NaCl-type SbSn by r2SCAN → minimum plasma energy over polarizations 8.68 eV, solar absorptance αs (flat surface) 16 %, LSPR quality factor −ε′/ε″ (λ = 250 nm) 0.24, reflectance at 250 nm 25 %, visible light transmittance of a film 10 nm thick 14 %, difference in reflectivity between polarization directions at a wavelength of 250 nm 0 points
hexagonal CsNb9S18 (P-6m2), wavelength: 555, thickness: 200 by PBEsol → minimum plasma energy over polarizations 0.06 eV, principal plasma energy ratio ħω_p,mid/ħω_p,max 1, width of the transparency window above the lowest plasmon 0.66 eV, reflectance at 555 nm 22 %, LSPR quality factor −ε′/ε″ (λ = 555 nm) 0.00, CIELAB L* 55
cubic AsZn (F-43m) by r2SCAN+rVV10 → minimum plasma energy over polarizations 6.40 eV, solar absorptance αs (flat surface) 25 %, LSPR quality factor −ε′/ε″ (λ = 633 nm) 2.67, reflectance at 633 nm 82 %, visible light transmittance of a film 10 nm thick 66 %, difference in reflectivity between polarization directions at a wavelength of 633 nm 0 points
tetragonal GeK3Rh (P4/nmm) by r2SCAN → minimum plasma energy over polarizations 2.30 eV, solar absorptance αs (flat surface) 50 %, LSPR quality factor −ε′/ε″ (λ = 633 nm) 0.36, reflectance at 633 nm 41 %, visible light transmittance of a film 10 nm thick 63 %, difference in reflectivity between polarization directions at a wavelength of 633 nm 7 points